Simulation summary

formula & space group & case & functional & remark & highest Γ-point phonon frequency [cm^-1] \\
\hline
Cu2ZnTiS2Se2 & Fmm2 & - & BEEF-vdW & without LO-TO splitting & 376 \\
C32H22Br2O2 & P-1 & at 2 GPa & rVV10 & without LO-TO splitting & 3155 \\
Ti2TaMn & I4/mmm & - & PET-OMat-S (machine-learned potential) & without LO-TO splitting & 267 \\
GaAl4P4Sb & R3m & - & PET-OMAD-S (machine-learned potential) & without LO-TO splitting & 447 \\
MgCd2Cu2O5 & Cm & - & PET-OMat-S (machine-learned potential) & not the ground state; without LO-TO splitting & 525 \\
Ba2AsH & P4/nmm & - & GGA-PBEsol & without LO-TO splitting & 915 \\
Sc4MoIr3 & I4/mmm & - & GGA-PBEsol & without LO-TO splitting & 307 \\
Ga3AlBN5 & R3m & - & PET-OMAD-S (machine-learned potential) & without LO-TO splitting & 1108 \\
Mn5Fe4Rh & P4/mmm & - & PET-OMat-S (machine-learned potential) & without LO-TO splitting & 277 \\
UBi2O6 & P-3m1 & (0001) biaxial strain, ε = +2% & GGA-PBEsol & without LO-TO splitting & 639 \\
ordered K0.5Na0.5AlGe & P4mm & at 4 GPa & PET-OMAD-S (machine-learned potential) & without LO-TO splitting & 341 \\
BaOsF6 & R-3m & - & SevenNet-l3i5 (machine-learned potential) & without LO-TO splitting & 601 \\
IrTeF & P3m1 & - & rev-vdW-DF2 & without LO-TO splitting & 265 \\
antimony pentachloride & P21/c & at 4 GPa & PET-MAD-S 1.6+D3(BJ) (machine-learned potential) & without LO-TO splitting & 409 \\
Nb2Rh & Fmmm & - & HISS & without LO-TO splitting & 230 \\
Ta5Ge2C3 & R-3m & - & PET-OMAD-S (machine-learned potential) & without LO-TO splitting & 648 \\